First-principles data

| formula | symmetry | case | functional | remark | result |
|---|---|---|---|---|---|
| Ti2WAl2 | C2/m | -1.2% biaxial strain parallel to (001) | HSE06 | - | volume 16 Å3/atom |
| Sc4CP2 | I4/mmm | - | r2SCAN | - | density 3.388 g cm⁻³; ⟨dNN⟩ 2.323 angstrom; a-axis lattice constant 4.270 angstrom; lattice parameter c 13.64 angstrom; avg. NN distance at the P site (9 neighbors) 2.915 angstrom |
| Ag12In3Bi | Im-3m | uniaxially strained by -3.6% along [001] | PBEsol | - | strain energy Es 0.972 meV atom⁻¹; stress along the uniaxial loading direction (positive for tension) -0.322 GPa |
| C5H6N2O5 | P-1 | -1.2% biaxial strain parallel to (001) | r2SCAN+rVV10 | - | me* 4.25 m_0 |
| Sc4AgGa2In | R-3m | at 4 gigapascals | r2SCAN | - | average DOS within approximately ±0.2 eV of the Fermi level 0.712 states/eV per atom |
| MgLuCu2 | Fm-3m | - | HSE06 | - | E_f -0.2 eV per atom |
| Zr2SnSSe5 | Cm | - | SCAN+rVV10 | - | E_f -1.1 eV per atom |
| UCo4Sn | F-43m | - | PBEsol+SOC | - | volume 13 Å3/atom |
| TiZrVTe6 | Cm | +0.8% biaxial strain parallel to (001) | PBEsol+DMFT | - | calculated energy gap 0.0 eV |
| Nb3WAl2B2 | P3m1 | - | PBEsol | without LO-TO splitting | ω_max(Γ) 706 1/cm |
| K2PbZn2S4 | C2/m | - | r2SCAN | - | E_f -1.0 eV per atom |
| Mo3Rh4Co | Cmm2 | - | r2SCAN | - | a-axis lattice constant 5.388 angstrom; length of lattice vector b 7.563 angstrom; lattice parameter c 5.503 angstrom; density 11.23 g cm⁻³; ⟨dNN⟩ 2.626 angstrom |